With r2SCAN meta-GGA, we obtain for an O atom (bonded to 1 In, 1 Ga and 1 Zn; 3.70 Å from the defect) at an O vacancy holding two H (charge +2; as one H on metal and a hydroxyl; the missing O was bonded to 3 Zn; nearest metals Zn at 1.8 Å, Zn at 2.2 Å, Zn at 2.5 Å, Zn at 3.2 Å and In at 3.7 Å) in melt-quenched amorphous InGaZnO₄ (quench rate 270 K/ps) (remark: not checked against measurements; a learned potential made the glass; without the cell's charged background, about 0.2 eV higher per unit of positive charge; with the core hole its sign may differ) an initial-state O 1s binding-energy shift (relative to its element's mean in the defect-free film) of 0.13 eV and an initial-state O 1s binding-energy shift (relative to the same atom without the defect) of -0.13 eV.
Calculations on the reaction [C6H5N]H* + Hf(NMe2)4 → [C6H5N]Hf(NMe2)3* + HNMe2 (Hf(NMe2)4 = tetrakis(dimethylamido)hafnium) at a full inhibitor layer of aniline (bound by aniline → C6H6N* + H*; 4.5 per nm²), less one molecule per cell, on clean C54-TiSi₂(001) (1.57 nm² cell) with optB88-vdW//r2SCAN+rVV10 (remark: not checked against measurements; other bonds change too; the slab has a lower form) yield a transition-state energy (relative to the separated reactants) of 0.70 eV, a reaction energy (from the separated reactants to the adsorbed products) of 0.66 eV and a reaction energy (from the separated reactants to the separated products) of 0.96 eV.
With r2SCAN+rVV10, we obtain for PH₃ adsorbed on non-crystalline SiO₂ after drying, with strained, exposed Si atoms and 1.4 free OH per square nanometre (coverage 0.69 per nm², intact) (remark: one small patch, and a learned potential made the glass; the surface is metastable, as it has a lower form) a shortest bond from adsorbate P to surface Si of 2.36 Å and a largest change in P-H bond length on adsorption of -0.016 Å.
With GGA-PBEsol, we obtain for N migration by the vacancy mechanism in rock-salt TiC [Fm-3m] (path: the lowest for long-range travel, on C's site, paired with a vacancy of C) (remark: not checked against measurements) a migration barrier of 3.88 eV.
With ωB97X-D3(BJ), we obtain for the activated complex of the gas-phase reaction in which Si₂H₆ silylates SiH₂Cl₂ to yield SiH₃SiH₂Cl and SiH₃Cl (singlet path) a magnitude of the imaginary frequency of 244 cm-1, a Si-Si distance (additional bond between the two reactants) of 2.71 Å, a Si-Si Mayer bond order (additional bond between the two reactants) of 0.34 and a total Hirshfeld charge on the first reactant's atoms of -0.18 e.
With B2GP-PLYP-D3(BJ)//ωB97X-D3(BJ), we obtain for the gas-phase ion-pair formation e⁻ + PhPO3H2 → C6H6O3P⁺ (SMILES [O]P(=O)(O)c1ccccc1) + H⁻ + e⁻ (parent molecule: phenylphosphonic acid) (remark: not checked against measurements; a ground state's spin is unsure) a thermochemical threshold energy at 0 K of 13.84 eV.
Calculations on the gas-phase reaction W(CO)5(NH3) → W(CO)5 + NH3 with CCSD(T)//PBE0-D3(BJ) yield a bond dissociation enthalpy at 298 K of 137.3 kJ/mol.
With r2SCAN on PBEsol geometries, we obtain for Zn_Ru at the prismatic ⟨a⟩ edge dislocation in hexagonal Ru [P6₃/mmc, hexagonal] (Burgers vector 1/3⟨11-20⟩, line along [0001], glide plane (1-100), one defect per 8.5 Å of line) (remark: this method missed its lab check in other metals) a binding energy to the dislocation (positive if they attract) of 1.11 eV.
With RPBE//r2SCAN+rVV10, we obtain for the etch step *Al + *OH + HF(g) + NH3(g) → *Al-F + H2O(g) + NH3(g) (HF turning OH into H2O, with NH3 as the proton's relay) on a-Al₂O₃, surface OH number density = 7.2 per nm² (1.11 nm² cell) (remark: not checked against measurements; one patch of a glass that a learned potential made; other bonds change too; the surface is metastable, as it has a lower form) a reaction energy (from the separated reactants to the separated products, at the best site found) of -0.75 eV.
With PBE0-D3(BJ)/SMD//B3LYP-D4, we obtain for Si–N bond rupture upon HF attack on the silicon nitride model compound Si(NH₂)F₂-NHSiH₃ in aqueous media (3 further explicit waters, etchant at 1 mol/L, an alternative to the lowest path found, associative path) (remark: this method missed its lab check; ωB97M-V's Si-N barriers are far below those from measured etch rates) a Gibbs energy barrier at 25 °C (largest rise from the reactants or any minimum reached first) of 40.8 kJ/mol.
With r2SCAN meta-GGA, we obtain for gallium on the magnesium site in cubic MgO [Fm3̄m, cubic] (charge -1) (remark: such values missed their lab check) an initial-state O 1s binding-energy shift from the perfect crystal (mean over 6 atoms 2.3 Å from the defect's centre) of -0.78 eV.
With ωB97M-V//ωB97X-D3(BJ), we obtain for gaseous IrH2F2⁺ (triplet, rearranged, cation of: difluorodihydridoiridium) (remark: the singlet is spin-contaminated, so the true gap is probably about twice this) an electronic energy of the singlet relative to the triplet of 0.29 eV.
Calculations on In-doped wurtzite GaN with In on 50% of cation sites (stress-free, one quasi-random Ga24In24N48 cell, uniform polarization reversal through the layered hexagonal structure) with r2SCAN+rVV10 yield a mean travel of the anions relative to the cations of 1.321 Å and an effective charge of an anion over its travel of -2.98 e.
With ωB97M-V/SMD//B3LYP-D4, we obtain for the third transition state in the aqueous oxidation of the Ga-Sb bond of GaCl2(H2O)-SbH2 (a cluster model of GaSb) by Br2 (3 further explicit waters, etchant at 1 mol/L, multistep oxidation; at this point: Ga-Sb breaks) a Ga-Sb Wiberg bond order (bond to the leaving group) of 0.38, an intrinsic atomic orbital charge on the central Ga of 0.94 e and an intrinsic atomic orbital charge on the leaving Sb of 0.69 e.
Calculations on the aqueous oxidation of the Ge-H bond of GeH2(GeH3)-H (a cluster model of germanium) by HO2⁻ (3 further explicit waters, etchant at 1 mol/L, one-step oxidation) with PBE0-D3(BJ)/SMD//B3LYP-D4 (remark: this method missed its lab check; B3LYP-D4 and ωB97M-V disagree, so the saddle may be misplaced; ωB97M-V's barriers for Ge and SiGe are far above those from measured etch rates) yield a Gibbs energy barrier at 25 °C (largest rise from the reactants or any minimum reached first) of 113.8 kJ/mol and a log10 of the Eyring rate per bond in s⁻¹ (25 °C, 1 mol/L of etchant) of -7.1.
Calculations on an O atom (bonded to 1 In and 2 Ga; 3.46 Å from the defect) at an O vacancy holding two H (charge +2; as one H on metal and a hydroxyl; the missing O was bonded to 1 Ga and 3 Zn; nearest metals Zn at 1.8 Å, Zn at 1.9 Å, Zn at 2.1 Å, Ga at 2.4 Å and In at 3.4 Å) in amorphous mixed oxide of indium, gallium and zinc in the atomic proportions 1:2:1 with LAK on r2SCAN geometries (remark: such values missed their lab check; a learned potential made the glass) yield a quadrupole coupling C_Q of ¹⁷O of 3.20 MHz.